r2SCAN meta-GGA run on hexagonal Ge6Mn6Y (P6/mmm, No. 191) finished: computed band gap Eg = 0.00 eV
diffusion Monte Carlo on cohesion (with LDA's fixed nodes) run on trigonal lithium strontium orthosilicate (P3121, No. 152) finished: E_coh (DMC) = 5.54 eV atom⁻¹